Computed values

OH-terminated amorphous HfO2 (6.7 OH nm⁻²), tetrakis(dimethylamido)hafnium adsorbed on a full inhibitor layer of iodoethane (bound by EtI → C2H5* + I*; 1.7 per nm²), supercell area 1.19 nm², p_gas = 10 Pa / transition-state theory on HSE06-D3(BJ)//r2SCAN+rVV10 (remark: not checked against measurements; crowded by its periodic images; one patch of a glass that a learned potential made; with estimated vibrations) / log10 of the equilibrium fractional coverage by the intact molecule, ignoring reactions (250 °C): -13.6
zinc-blende Si0.5Ge0.5, (V_Si–F_i) defect complex, ordered-alloy cell, N↑ − N↓ equivalent to 0 μB with defect charge +1 and 1 μB with defect charge 0 / r²SCAN (remark: the same atoms are lower as another defect; such values missed their lab check) / emission width at 0 K (electron capture at charge +1): 0.06 eV
the reaction CH2NH* → CHNH* + H* on Si-terminated C49-TiSi2(021) (axes a < c < b) / rev-vdW-DF2 (remark: this method missed its lab check; the surface itself rearranges) / activation barrier from the adsorbed reactant: 0.78 eV
t-phase Hf0.5Zr0.5O2 (space group P42/nmc) with 6.25 cation% Ge, Hf15Zr15Ge2O64 SQS supercell, one configuration, matched to the polar phase's (111) plane at -2% biaxial strain, own lowest-energy orientation / LDA (remark: the same calculation in r2SCAN+rVV10 missed its lab check; the tetragonal cell is distorted, and is tetragonal only on average) / energy relative to the polar Pca21 film: -32.6 meV per formula unit
reaction Ru(C2H5)Cp(CO)2* → Ru(cyclo[CCHCHCHCH])(C2H5)(CO)2* + H* on Ru(10-11) / r2SCAN+rVV10//rev-vdW-DF2 (remark: this method puts whole depositions too far uphill; a ligand is bound by another atom than usual; a pose with a barely broken bond is lower) / reaction energy (each species adsorbed separately): -1.62 eV
gas-phase reaction SiMe2(OH)2 → SiMe(OH)2 + Me / PBE0-D3(BJ) / Si-C distance to the leaving ligand in the reactant: 1.856 Å / total Wiberg-Mayer bond order to the leaving ligand: 0.84 / relaxed force constant of the bond that breaks: 303 N/m / Bader charge on the leaving ligand in the reactant: -0.70 e / electronic dissociation energy to unrelaxed fragments: 439 kJ/mol
Si(110) surface with each topmost Si atom bonded to one F atom, etch step (*Si)SiF3 → *SiF + SiF2(g) (SiF2 leaving; once the site has reacted with 2 F2), 1.25 nm² slab model / r2SCAN+rVV10 (remark: may include the relief of strain in an etched pit) / change in the cell's outward dipole (after the step, with any gaseous product gone, from the surface before the step): -0.01 e Å
gaseous Rh(SiH3)⁺, doublet, rearranged, cation of: (silyl)rhodium / ωB97X-D3(BJ) / Hirshfeld charge on the Rh atom: 0.53 e / Hirshfeld spin population on the Rh atom: 0.98
amorphous silicon oxycarbide with 9% C and no H (modelled as Si42C10O64), reaction Si-C + HF → Si-F + H-C of one molecule with one Si-C bond, at one 1.89 Å bond picked as typical, with the attacked Si bonded to 3 O and 1 C, and the leaving C to 4 Si at angles of 107°, 114° and 117° to the bond / r2SCAN+rVV10 (remark: this method missed its lab check on reaction energies; the glass is a bond-switching model) / free energy of reaction (each gas at 1 bar, 25 °C): 0.82 eV / free energy of reaction (each gas at 1 bar, 400 °C): 1.43 eV / free energy of reaction (each gas at 1 bar, 900 °C): 2.22 eV
gaseous LaCl, name: lanthanum monochloride / PBE0-D3(BJ)//ωB97X-D3(BJ) (remark: a ground state's spin is unsure; not a one-electron transition, so may not be a spectrum's first strong band) / vertical ionization energy: 5.70 eV
clean (100)-oriented TiN surface, N atom (bonded to 2 C and Zr, and to Ti of the surface; N-C 1.46 to 1.47 Å, N-Zr 2.33 Å, N-surface Ti 2.26 Å; one of 2 alike) of intact adsorbed ZrCp(NMe2)3, surface concentration Γ = 0.86 nm⁻² / PBEsol ΔSCF on r2SCAN+rVV10 geometries (remark: not checked against measurements; the hole is probably overscreened in this small cell) / core-level N 1s binding-energy shift (relative to N bonded to 2 C and Zr in gaseous ZrCp(NMe2)3, after adding the adsorbate-free surface's work function): -1.10 eV
gaseous CF3CH2OH, name: 2,2,2-trifluoroethanol / B2GP-PLYP-D3(BJ)//ωB97X-D3(BJ) (remark: not checked against measurements; the ion is at best metastable) / adiabatic electron affinity (the anion is in loosely held pieces): -0.17 eV / anion vertical detachment energy (the anion is in loosely held pieces): 4.94 eV
substitutional Mo on one Al site 5.4 Å below the Al-terminated Al3Ti(110) surface / r2SCAN+rVV10 on rescaled rev-vdW-DF2 geometries (remark: the same calculation in rev-vdW-DF2 missed its lab check on pure metals) / substitution energy (Mo taken from solid Mo, Al returned to solid Al): 1.34 eV
amorphous SiO2 with 4.1 OH per nm², etch step (*O)SiF3 + FNO(g) → *ONO + SiF4(g) (FNO breaking the last Si-O back bond; once the site has reacted with 2 HF), at the Si that starts bonded to F at 1.56, F at 1.57, F at 1.57 and O at 1.60 Å, whose 1.60 Å bond breaks, 1.45 nm² cell / HSE06-D3(BJ)//r2SCAN+rVV10 with a ωB97M-V cluster correction (remark: r2SCAN+rVV10 missed its lab check on barriers; a lower path may exist; one patch of a glass that a learned potential made; one site of one small amorphous model; the surface is metastable, as it has a lower form) / activation barrier (from the adsorbed state): 0.35 eV / transition-state energy (relative to the separated reactants): 0.00 eV / reverse barrier (from an intermediate): 0.29 eV / overall barrier (largest rise from any state to a later one, desorption included): 0.41 eV
In-Ga-Zn oxide (amorphous, 1:1:2 metal atomic ratio), In atom (bonded to 4 O; to 5 O without the defect; 2.32 Å from the defect) at an O vacancy (charge +2; the missing O was bonded to 1 In, 1 Ga and 2 Zn; nearest metals Zn at 1.7 Å, In at 2.3 Å, Ga at 2.5 Å, Zn at 3.1 Å and Zn at 3.3 Å) / LAK on r2SCAN geometries (remark: such values missed their lab check, which had only other elements; a learned potential made the glass; includes a lasting rearrangement of the glass) / quadrupole coupling C_Q of ¹¹⁵In: 256 MHz
gas-phase reaction WOI4 → WI4 + O / a collision-limit estimate on CCSD(T)//PBE0-D3(BJ) with Lindemann falloff (remark: not checked against measurements) / log10 of an upper bound on the rate constant in s⁻¹ (300 °C, in 100 Pa of N2): -32.7
m-HfO2(001) on a-SiO2, O atom (bonded to 1 H at 0.98 Å and 3 Hf at 2.13 to 2.55 Å; bonded to the added H; 3.1 Å into the monoclinic HfO2 from the interface) at an O vacancy with added 2 H (charge +4; 1.6 Å into the monoclinic HfO2 from the interface) in a stack / PBEsol ΔSCF on HSE06 geometries (remark: atoms' shifts narrowly missed their lab check; one small model of the interface; the passivant doesn't stay bonded at the defect) / core-level O 1s binding-energy shift (relative to the same atom without the defect): 3.10 eV / initial-state part of the O 1s shift (relative to the same atom without the defect): 2.54 eV / final-state (screening) part of the O 1s shift (relative to the same atom without the defect): 0.56 eV
amorphous oxide of In and Zn in the atomic ratio 1:1, O atom (bonded to 1 In and 3 Zn; 3.84 Å from the defect) at interstitial H (charge -1; as a hydroxyl; nearest metals Zn at 2.7 Å, In at 2.7 Å, In at 2.8 Å, Zn at 2.8 Å and In at 3.0 Å) / LAK on r2SCAN geometries (remark: such values missed their lab check; a learned potential made the glass; it may ionize in a larger cell; metals trap two of the electrons, and in HSE06 such forms are almost never as stable as charge +1; includes a lasting rearrangement of the glass) / quadrupole coupling C_Q of ¹⁷O: -1.55 MHz
wurtzite zinc oxide [P63mc], (In_Zn–V_Zn) defect complex, charge +1, spin 1, about Cs symmetry, nucleus: In with 4 O at 1.99 to 2.14 Å, part of the defect, 4.57 Å from the atom with the most spin / r2SCAN on HSE06 geometries (remark: the sign means little, as η is near 1) / quadrupole coupling eQVzz/h of ¹¹⁵In: 217 MHz
w-AlN(0001) capacitor (Ir(111) electrodes, shorted, V = 0), monodomain ferroelectric 8 cation layers thick, fcc Ir constrained to its in-plane lattice, abrupt interfaces / LDA on r2SCAN+rVV10 geometries (remark: the same calculation in r2SCAN+rVV10 missed its lab check; includes any change in the interface's bonding) / change in the electron barrier on polarization switching (pointing away from the electrode minus toward it): -0.18 eV
Pca2₁ HfO2 with 3.12% Ca on cation sites, compensated by vacancies on 1.56% of O sites, Hf31CaO63 SQS supercell, one configuration, matched to the polar phase's (111) plane at +3% biaxial strain, own lowest-energy orientation / LDA (remark: not checked against measurements) / shortest edge of the pseudocubic cell: 5.046 Å / middle edge of the pseudocubic cell: 5.060 Å / longest edge of the pseudocubic cell: 5.243 Å
copper [Fm-3m], Cu monovacancy at the (111) extrinsic SF / r²SCAN (remark: not checked against measurements) / segregation energy (on the site nearest the fault plane, negative if bound): -0.005 eV
Hf-substituted rutile TiO2 (1 Hf_Ti per 8-f.u. cell), commensurately strained (101) thin film on MoO2, film space group P1, ideal rutile frame, monodomain, mechanically clamped (constant strain), 0 K / LDA (remark: the same calculation in r2SCAN+rVV10 missed its lab check; for one orientation of the dopants; the cell is polar, so this may be a frozen ferroelectric's response; undoped rutile TiO2 comes out much too soft) / permittivity between fields of ±1 MV/cm (normal to the film): 154 / polarization induced by 1 MV/cm (normal to the film, in the stiffer sense): 13.01 μC/cm² / energy density stored at 1 MV/cm (normal to the film, in the stiffer sense): 6.41 J/cm³
bare CoSi2(111) slab whose topmost trilayer is Si–Co–Si, surface Co atom (bonded to 7 Si, and to Cl of the adsorbate; 0.5 Å below the adsorbate-free surface's top heavy atom) beside reacted WCl5 (split into Cl2W (on Co and Si), 2 × Cl (on Si) and Cl (on Co and Si)), surface concentration Γ = 0.91 nm⁻² / r2SCAN+rVV10 (remark: other products may be lower) / shortest bond length Co-Si: 2.26 Å / longest bond length Co-Si: 2.38 Å / bond length Co-Cl (to the adsorbate): 2.37 Å